{"formula": "Cu3InGa2S3Se3", "sg": "P31m", "xc": "r²SCAN", "remark": "doubtful: it includes the strain energy of another functional's geometry", "ΔH_mix relative to CuInSSe (P3m1) and CuGaSSe (P3m1) [meV per atom]": -6.096}
{"formula": "Cu3In2GaS3Se3", "sg": "P31m", "xc": "PW91", "remark": "doubtful: it includes the strain energy of another functional's geometry", "ΔH_mix relative to CuInSSe (P3m1) and CuGaSSe (P3m1) [meV per atom]": -3.689}